Calculated properties

With RPBE on r2SCAN geometries, we obtain for tin interstitial in amorphous Ru72B28 (initially placed in the largest voids and relaxed, averaged over sites) (remark: the same calculation in r2SCAN missed its lab check; a learned potential made the glass; other atoms move most in some hops; single hops understate the barrier to diffusion) a barrier of the easiest single hop of 2.13 eV.
Calculations on a Sn atom (bonded to 3 N, and to As of the surface) of intact adsorbed Sn(NMe2)4 on pristine GaAs(110) (0.74 nm⁻² coverage) with r2SCAN ΔSCF on r2SCAN+rVV10 geometries (remark: not checked against measurements; partly dissociated, with a bond stretched by over 18%) yield a core-level Sn 3d5/2 binding-energy shift (relative to Sn bonded to 4 N in gaseous Sn(NMe2)4) of -0.45 eV, an initial-state part of the Sn 3d5/2 shift (relative to Sn bonded to 4 N in gaseous Sn(NMe2)4) of 1.41 eV and a final-state (screening) part of the Sn 3d5/2 shift (relative to Sn bonded to 4 N in gaseous Sn(NMe2)4) of -1.86 eV.